Calculated properties

Task: estimate the rVV10 result for FeBr4 in Cmmm, #65.
Answer: volume 25.9 Å³/atom

Task: estimate the HSE06+D3 result for SiSSe in C2/m, #12 ((001) plane strained biaxially by -3%).
Answer: calculated smallest direct gap 3.691 eV, energy relative to the unstrained structure 10.65 meV/atom and average in-plane normal stress (+ tensile, − compressive) -2.055 GPa

Q: What does HSE06+D3(BJ) give for Ta6Te3S in Amm2, #38 (-1% uniaxial strain parallel to [010])?
A: The calculated E_g is 0.00 eV.

Task: estimate the DD-RSH-CAM result for LiBeN in P2_1/c, #14.
Answer: calculated E_g 4.81 eV